Calculated properties

Formula	Theory	Result
+0.3%-strained Si containing 3×10¹⁶ Ga atoms/cm³	VASP (PBEsol)	binding energy 43.2 meV; carrier freeze-out temperature 130 K
GaAs (dopant: Ge, doping level: 1.8×10¹⁴/cm³, strain: +0.3%)	VASP (r2SCAN)	binding energy 28.2 meV; r.m.s. radius 3.53 nm; carrier freeze-out temperature 48.3 K
silicon containing 8.5×10¹⁴ phosphorus atoms/cm³	effective-mass theory with HSE06 parameters and dopant level	binding energy 36.1 meV; r.m.s. radius 3.14 nm
+0.33%-strained Si with Al concentration 4×10¹³ cm⁻³	VASP (PBEsol)	binding energy 41.0 meV; r.m.s. radius 2.64 nm; carrier freeze-out temperature 54.2 K
+0.1%-strained Si with [As] = 6 × 10¹⁴ cm⁻³	effective-mass theory with HSE06 parameters and dopant level	binding energy 34.9 meV; r.m.s. radius 3.12 nm
+0.6%-strained Si containing 5×10¹⁶ Bi atoms/cm³	VASP (r2SCAN)	binding energy 37.8 meV; r.m.s. radius 2.98 nm; carrier freeze-out temperature 126 K
Mg-doped GaP (1×10¹³ cm⁻³) under +0.6% strain	VASP (PBEsol)	binding energy 42.7 meV; r.m.s. radius 2.61 nm; carrier freeze-out temperature 49.4 K
InP with 1.5×10¹⁴ cm⁻³ Ca at +0.6% strain	VASP (PBEsol)	binding energy 25.7 meV; r.m.s. radius 3.82 nm; carrier freeze-out temperature 43.7 K
silicon containing 1×10¹⁷ boron atoms per cubic centimeter at a strain of +0.4%	VASP (PBEsol)	binding energy 35.0 meV; r.m.s. radius 3.01 nm; carrier freeze-out temperature 146 K
InP with 1.2×10¹⁵ cm⁻³ Zn at +0.56% strain	VASP (r2SCAN)	binding energy 38.5 meV; r.m.s. radius 2.62 nm; carrier freeze-out temperature 74.5 K
Zn-doped GaAs (1×10¹³ cm⁻³) under +0.45% strain	VASP (r2SCAN)	binding energy 22.4 meV; r.m.s. radius 4.22 nm
InP (dopant: Mg, doping level: 1.8×10¹⁴/cm³, strain: −0.165%)	effective-mass theory with HSE06 parameters and dopant level	binding energy 35.4 meV; r.m.s. radius 2.98 nm
InP (dopant: Be, doping level: 2×10¹⁴/cm³, strain: +0.5%)	VASP (r2SCAN)	binding energy 35.0 meV; r.m.s. radius 2.86 nm; carrier freeze-out temperature 55.8 K
InP (dopant: C, doping level: 1.5×10¹⁴/cm³, strain: +0.6%)	VASP (PBEsol)	binding energy 32.4 meV; r.m.s. radius 3.09 nm; carrier freeze-out temperature 52.4 K
GaAs with 2×10¹³ cm⁻³ Cd at +0.315% strain	VASP (PBEsol)	binding energy 23.1 meV; r.m.s. radius 4.23 nm; carrier freeze-out temperature 33.6 K
+0.1% strained InP with Cd doping of 8 × 10¹⁶ cm⁻³	VASP (PBEsol)	binding energy 43.1 meV; r.m.s. radius 2.67 nm; carrier freeze-out temperature 143 K